Simulation summary

Within HSE06 on r2SCAN geometries, the recoil ejection of GeF from the surface of fluorinated rutile GeO2(110), with 5.6 terminal F and 5.6 bridging F per nm² (kick along the outward surface normal applied to GeF as a unit, bridging ligands included, 4 Ge-O, 1 Ge-F and 1 F-Ge surface bonds, Ge 1.96 Å beneath the topmost atom, 1.07 nm² supercell, T = 0 K) (remark: not checked against measurements) is found to have an unrelaxed removal energy of neutral GeF (all atoms fixed) of 13.38 eV.
Within ωB97M-V//r2SCAN+rVV10, the reaction Hf(OiPr)2* + F* + iPrOH(g) → Hf(OiPr)3* + HF(g) at a top Hf atom (originally bonded to 6 F; already out on the surface, 6.3 Å from its lattice site) on F-covered monoclinic HfO2(-111), 18.3 F atoms/nm² (rebuilt surface structure, A_cell = 1.31 nm²) (remark: not checked against measurements; includes a rearrangement of the surface; the surface has many rebuilt forms, and lower ones may exist; the surface is metastable, as it has a lower form) is found to have a ΔE of ligand uptake of 0.01 eV.
A substitutional Be impurity at the Si site adjacent to a substitutional vanadium impurity at the Si site in 4H-silicon carbide (4H polytype, charge -2, spin 1/2, on the hexagonal site of Si and the quasi-cubic site of Si, about Cs symmetry, nucleus: C with 3 Si at 1.86 to 1.87 Å and 1 V at 2.09 Å, 2.09 Å from the atom with the most spin) was studied in PBEsol on HSE06 geometries, where its A_iso(¹³C) equals -17.0 MHz, its b(¹³C) (where A∥ = a + 2b) equals -1.05 MHz and its site spin magnetisation (Voronoi-cell integration) equals 0.011 electrons.
Within HSE06, interstitial H close to the interface of HfO2 on the Ga-terminated (001) surface of GaAs (4.4 Å into the amorphous HfO2 from interface 2, the lower cation-terminated (001) face of GaAs against HfO2, bonded to 1 O at charge +1, bonded to 2 Hf at charge -1, Fermi level at the VBM of GaAs, against H2 molecules) (remark: one site in one model; not checked against measurements) is found to have an E_f (q = -1) of 1.54 eV.